With PET-OMat-S (machine-learned potential), we obtain for barium tantalum oxide (BaTaO$_3$) (space group Pm$\bar{3}$m) ((001) in-plane biaxial strain of -1%) a mean atomic volume of 13.9 Å^3/atom.